Calculated properties

RPBE on r2SCAN geometries run on Ni2Al3 [P-3m1], vacancy-mediated migration of chromium, on Ni's site, paired with a vacancy of Ni (remark: not checked against measurements; an upper bound; activation energies built on it missed their lab check) finished: migration barrier (within the (001) plane) = 2.30 eV, upper bound on the migration barrier (in all three dimensions) = 2.38 eV, top of the highest hop in which the guest moves (above the lowest guest-vacancy pair) = 2.03 eV
r²SCAN run on amorphous In-Ga-Zn oxide (In:Ga:Zn = 2:1:1), O atom (bonded to 3 In and 1 Ga; 3.38 Å from the defect) at an O vacancy holding one H (charge -1; as H on metal; the missing O was bonded to 3 In and 1 Zn; nearest metals Zn at 1.7 Å, In at 1.9 Å, In at 2.0 Å, In at 2.4 Å and Ga at 3.7 Å) (remark: not checked against measurements; a learned potential made the glass; it may ionize in a larger cell; metals trap two of the electrons, and in HSE06 such forms are almost never as stable as charge +1; without the cell's charged background, about 0.2 eV higher per unit of positive charge; with the core hole its sign may differ) finished: initial-state O 1s binding-energy shift (relative to its element's mean in the defect-free film) = 0.11 eV, initial-state O 1s binding-energy shift (relative to the same atom without the defect) = -0.11 eV
HSE06 ΔSCF on r2SCAN+rVV10 geometries run on α-cristobalite SiO2(101) at a surface fluorine coverage of 4.9 nm⁻², C atom (bonded to H and 2 C; one of 3 alike) of intact adsorbed pyridine, coverage 0.61 per nm² (remark: not checked against measurements) finished: core-level C 1s binding-energy shift (relative to C bonded to H and 2 C in gaseous pyridine, a mean over 3 such atoms) = 0.89 eV
r2SCAN+rVV10 on rescaled rev-vdW-DF2 geometries run on Pt in place of one N atom 2.4 Å below the N-terminated ε-TaN(10-11) surface (remark: the same calculation in rev-vdW-DF2 missed its lab check on pure metals; metastable, as a structure with a displaced host atom lies over 1 eV lower) finished: substitution energy (Pt taken from solid Pt, N returned to gaseous NH3 minus 3/2 H2) = 6.74 eV, segregation energy (from the like site 4.8 Å deep, negative if this site is favored) = -0.40 eV
r2SCAN+rVV10 on rescaled rev-vdW-DF2 geometries run on C occupying an interstitial site under the Si-terminated (021) face of C49-TiSi2, axes a < c < b, 1.2 C atoms/nm², most stable site up to 2.37 Å deep (remark: the same calculation in rev-vdW-DF2 missed its lab check on pure metals; the real surface would probably be partly covered by its own adatoms) finished: absorption energy (C taken from gaseous CH4 minus 2 H2, negative if exothermic) = 2.44 eV, energy relative to C on the surface = 1.05 eV
DD-r2SCAN + one-dimensional multiphonon theory with HSE06 coupling run on InGaZnO4 [P2/m], Hf on In's site next to a vacancy of Ga, with its cations ordered, on the In site with 6 O neighbours at a mean 2.19 Å, net spin 3 μB at charge +3 and 2 μB at charge +2 (remark: the same atoms are lower as another defect; the spin is unsure; an unsure charge correction; from an extrapolated curve; other routes probably dominate; such values missed their lab check badly, and real capture can be far faster) finished: direct multiphonon capture cross-section at 300 K (electron capture at charge +3) = 1.5e-19 cm²
r²SCAN run on Mo [Im-3m], O-P pair (interstitial O and P on Mo's site), 108-site supercell finished: O-P distance (in the most stable configuration found) = 1.81 Å
ωB97X-D3(BJ) run on vapor-phase conversion of ReF6 and AlH(CH3)2 into ReHF5 and Al(CH3)2F by exchange of ligands finished: Re-H distance (new bond in the first product) = 1.64 Å, Re-H Mayer bond order (new bond in the first product) = 0.95, Hirshfeld charge on the Re in the first product = 0.83 e, Al-F distance (new bond in the second product) = 1.67 Å, Al-F Mayer bond order (new bond in the second product) = 1.06, Hirshfeld charge on the Al in the second product = 0.65 e
ωB97M-V/SMD//B3LYP-D4 run on aqueous-phase hydrolysis of the In-Sb linkage by H3O⁺ in the InCl2(H2O)-SbH2 cluster representing InSb, 3 further explicit waters, etchant at 1 mol/L, hydrolysis (remark: this method missed its lab check; the metal has fewer neighbors than in many solids, so may react far more easily than its film; the metal may hold too few waters; ωB97M-V's barriers on metals are below measured ones) finished: gas-phase electronic part of the Gibbs energy barrier at 25 °C = 3.9 kJ/mol, continuum solvation part of the Gibbs energy barrier at 25 °C = 40.9 kJ/mol, zero-point part of the Gibbs energy barrier at 25 °C = -1.9 kJ/mol, thermal enthalpy part of the Gibbs energy barrier at 25 °C = -3.1 kJ/mol
r2SCAN+rVV10 run on tetragonal PbZr0.5Ti0.5O3(001) thin film (space group P4mm) with chromium (001) top and bottom electrodes shorted together, 16 cation planes thick, ending in (Zr,Ti)O2 below and PbO above, ordered alloy, bcc Cr strained to fit the film, abrupt single-domain model, polarized away from the top interface (remark: not checked against measurements; carriers spilled into the film in r2SCAN+rVV10, so barriers and fields reflect a pinned band edge, not the interface) finished: out-of-plane polarization in the film's middle as a share of the bulk's = 99 %
r²SCAN run on zinc-blende AlAs [F-43m], vacancy of As next to interstitial H, charge -1, Cs symmetry, atom: the defect's H, with 2 Al as neighbours finished: bond angle Al-H-Al = 178 degrees
r2SCAN-D4/SMD//B3LYP-D4 with no outer waters run on the aqueous conversion of [Hf(C4H3O6)(H2O)5]⁺ (dodecahedral, singlet, ligand bound by 1 alcohol O and 2 carboxyl O, protonated at alcohol O) to [Hf(C4H3O6)(H2O)4]⁺ (capped octahedral, singlet, ligand bound by 1 alcohol O and 2 carboxyl O, protonated at alcohol O), balanced by liquid water; ligand, in any protonation state: L-tartrate (remark: not checked against measurements) finished: standard Gibbs energy change at 25 °C = 4.2 kJ/mol
r2SCAN-D4/SMD//B3LYP-D4 with no outer waters run on the aqueous conversion of [La(SO4)(H2O)8]⁺ (capped square antiprismatic, singlet, ligand bound by 1 sulfuryl O) to [La(SO4)(H2O)7]⁺ (square antiprismatic, singlet, ligand bound by 1 sulfuryl O), balanced by liquid water; ligand, in any protonation state: sulfate (remark: not checked against measurements) finished: standard Gibbs energy change at 25 °C = -3.8 kJ/mol
LDA on r2SCAN+rVV10 geometries run on tetragonal KNbO3(001) thin film (space group P4mm) with gold (001) top and bottom electrodes shorted together, 16 cation planes thick, ending in NbO2 below and KO above, fcc Au strained to fit the film, abrupt single-domain model, polarized toward the top interface, reached by spontaneous reversal from the opposite polarity (remark: the same calculation in HSE06 missed its lab check; sensitive to the k-mesh; a band edge is near the Fermi level in r2SCAN+rVV10, so carriers may spill into the film) finished: electron barrier (interface that the polarization points away from) = 0.05 eV, electron barrier (interface that the polarization points toward) = 1.19 eV, hole barrier (interface that the polarization points away from) = 1.49 eV, hole barrier (interface that the polarization points toward) = 0.34 eV
ωB97X-D3(BJ) run on reaction of MoBr4 with Si2Cl6 to form Mo(SiCl3)Br3 and SiBrCl3 in the gas phase finished: activation entropy at 298 K and 1 bar (from separated reactants, triplet path) = -200.1 J/(mol K), zero-point contribution to the activation enthalpy (from separated reactants, triplet path) = 2.6 kJ/mol
r2SCAN+rVV10//rev-vdW-DF2 run on reaction Ni(CH2CHCH2)(Cp)* → Ni(CH2CHCH2)* + (Cp)* on Ni/Si-terminated NiSi(111) precovered with 4.3 I per nm², 1.16 nm² cell (remark: the same calculation in rev-vdW-DF2 missed its lab check on clean surfaces' barriers; the layer rearranges into a higher form than its reference, and a lower one may exist; DFT didn't follow the whole path) finished: activation barrier from the adsorbed reactant = 0.77 eV
rev-vdW-DF2 run on Br/Mo3Si(110) (adatom, Si-terminated surface, preadsorbed O at 11.8 nm⁻²), 1.35 nm² cell (remark: the surface itself rearranges; the layer has a lower arrangement that the search missed) finished: shortest bond from adsorbate Br to surface Si = 2.25 Å
harmonic transition-state theory on optB88-vdW//rev-vdW-DF2 run on the reaction Rh(cod)(Cp)* → Rh(cyclo[CCHCHCHCH])(cod)* + H* on Rh(211) precovered with 7.3 CO per nm², 1.78 nm² cell, cod: 1,5-cyclooctadiene (remark: the same calculation in rev-vdW-DF2 missed its lab check on clean surfaces' barriers; may be too fast, as any rise to the separated fragments isn't counted) finished: log10 of the reaction probability per collision from the gas (300 °C, if the layer doesn't block it) = 0.0
ωB97M-V//ωB97X-D3(BJ) run on the reactant complex of the gas-phase oxidative addition Ni(CO)3 + H2S → NiH(SH)(CO)3, singlet (remark: not checked against measurements) finished: enthalpy at 298 K relative to the separated reactants = -39.9 kJ/mol
PBEsol on r2SCAN geometries run on HfC [Fm-3m], ruthenium impurity atoms dissolved, rich limits set by the pure elements or spontaneous vacancies, ignoring other compounds (remark: the same calculation in r2SCAN missed its lab check) finished: equilibrium activation energy of diffusion by C vacancies, from its most stable site (Hf-rich) = 4.35 eV, equilibrium activation energy of diffusion by C vacancies, from its most stable site (C-rich) = 8.01 eV
LC-ωPBE-D3(BJ)/SMD//B3LYP-D4 with no outer waters run on the aqueous equilibrium [Hf(OH)2(H2O)6]²⁺ + C6H5NO2 ⇌ [Hf(C6H4NO2)(OH)(H2O)5]²⁺ + 2 H2O, ligand, in any protonation state: picolinate (remark: not checked against measurements, and ωB97M-V/SMD's mean absolute error on binding constants is 9.3 log units) finished: log10 of the equilibrium constant at 25 °C = 8.1
LAK on r2SCAN geometries run on a-InGaZnO (In:Ga:Zn = 1:2:1), O atom (bonded to 2 In and 1 Ga; 1.85 Å from the defect) at interstitial H (charge +1; as a hydroxyl; nearest metals Ga at 2.3 Å, Ga at 2.4 Å, In at 2.8 Å, Ga at 2.9 Å and In at 3.0 Å) (remark: such values missed their lab check; a learned potential made the glass; includes a lasting rearrangement of the glass; the sign means little, as η is near 1) finished: quadrupole coupling C_Q of ¹⁷O = -4.22 MHz
r²SCAN run on inverse spinel Zn2SnO4 [P4_122], cobalt substituting for tin finished: unpaired electrons (charge +1) = 2, unpaired electrons (charge 0) = 1, unpaired electrons (charge -1) = 0.0, local moment on the Co atom (charge +1, in its PAW sphere) = 1.19 μB, local moment on the Co atom (charge 0, in its PAW sphere) = 0.89 μB
r²SCAN run on ordered Hf0.5Zr0.5O2 [Pc], scandium substituting for hafnium neighboring carbon substituting for oxygen, an ordered alloy, in its lowest form at each charge (remark: the pair may not be bound; not checked against measurements) finished: relaxation volume (charge -3, Fermi level at the valence band top) = 11.1 Å³, relaxation volume (charge -3, Fermi level at the conduction band bottom) = 4.8 Å³, slope of the formation energy with tensile biaxial strain in the (001) plane (charge -3, Fermi level at the valence band top) = -144 meV/%, slope of the formation energy with tensile strain under uniaxial stress along [100] (charge -3, Fermi level at the valence band top) = 29 meV/%
rev-vdW-DF2 run on Cl/TaSi2(10-12) (adatom, Si-terminated surface, preadsorbed Ta at 17.7 nm⁻²), 1.53 nm² cell (remark: the surface itself rearranges; an adsorbed state may be short-lived; the layer has a lower arrangement that the search missed) finished: shortest bond from adsorbate Cl to surface Ta = 2.47 Å
ωB97M-V/SMD//B3LYP-D4 with no outer waters run on aqueous [WO2(C3H4O3)(OH)(H2O)]⁻, distorted octahedral, singlet, ligand bound by 1 alcohol O and 1 carboxyl O; ligand, in any protonation state: L-lactate finished: intrinsic atomic orbital charge on W = 2.04 e, intrinsic atomic orbital charge on the L-lactate ligand = -1.17 e, mean intrinsic atomic orbital charge per oxo ligand = -0.77 e, intrinsic atomic orbital charge on the hydroxide ligand = -0.45 e, intrinsic atomic orbital charge on the water ligand = 0.12 e, intrinsic atomic orbital charge on the most positive H = 0.431 e
r²SCAN run on ferroelectric orthorhombic HfO2, titanium substituting for hafnium neighboring nitrogen substituting for oxygen, charge +3, at a 3-fold site of O, C1 symmetry, atom: the defect's N, with 2 O, 1 Ti and 1 Hf as neighbours (remark: the structure may be metastable in r2SCAN) finished: on-site force constant (stiffest axis, with all other atoms held) = 31.2 eV/Å², on-site force constant (middle axis, with all other atoms held) = 18.3 eV/Å², on-site force constant (softest axis, with all other atoms held) = 16.9 eV/Å²
r2SCAN molecular dynamics run on β-Si3N4(0001) with 6.0 OH and 6.0 NH per nm², one impact of a neutral 25 eV Ar atom, incident along the normal, aimed at a point 0.1 Å from the highest Si atom, on a line that passes 0.96 Å from O 1.2 Å above the top and 1.84 Å from H 1.1 Å above the top, slab at 0 K, depths below the host's highest atom, negative above it (remark: the total energy wasn't well conserved; one trajectory, not a mean) finished: kinetic energy of the slab (at 161 fs) = 6.00 eV, kinetic energy of the slab (at 201.1 fs) = 5.42 eV
RPBE run on NiAl [Pm-3m], under a constant hydrostatic tension of 2 GPa, in shear on (110) along [001], other stresses relaxed, stress and strain counted from the hydrostatic state (remark: past the first instability in r2SCAN) finished: true shear stress (at 21% shear strain) = 13.8 GPa, true shear stress (at 24.5% shear strain) = 13.9 GPa, true shear stress (at 28% shear strain) = 13.5 GPa
r²SCAN run on amorphous Ga-Zn-O with Ga:Zn = 1:1, Zn atom (bonded to 5 O; to 4 O without the defect; 3.48 Å from the defect) at an O vacancy (charge 0; the missing O was bonded to 2 Ga and 1 Zn; nearest metals Zn at 1.5 Å, Ga at 1.6 Å, Ga at 2.5 Å, Zn at 3.0 Å and Ga at 3.3 Å) (remark: such values missed their lab check; a learned potential made the glass) finished: quadrupole coupling C_Q of ⁶⁷Zn = -26.5 MHz, field-gradient asymmetry η = 0.40
PBEsol run on single titanium atom on the (110) face of vanadium (remark: the same calculation in r2SCAN+rVV10 missed its lab check on barriers) finished: hopping diffusion barrier in the easiest direction = 0.105 eV, hopping diffusion barrier in the second easiest direction = 0.143 eV
ωB97X-D3(BJ) run on the gas-phase protolysis RuCl3F + HF → RuCl2F2 + HCl (remark: a ground state's spin is unsure; spin-contaminated) finished: activation entropy at 298 K and 1 bar (from separated reactants, singlet path) = -141.4 J/(mol K), zero-point contribution to the activation enthalpy (from separated reactants, singlet path) = -3.2 kJ/mol